Simulation summary

Si (Fd-3m), V_Si at a 30° Shockley partial, Burgers vector 1/6⟨112⟩, line along ⟨110⟩, glide plane (111), core structure: glide set, with its core atoms paired along the line, one defect per 15.4 Å of line by dielectric-dependent r2SCAN hybrid on r2SCAN geometries (remark: the same calculation in r2SCAN missed its lab check) => dislocation binding energy of the defect with charge 0, positive if attractive 1.81 eV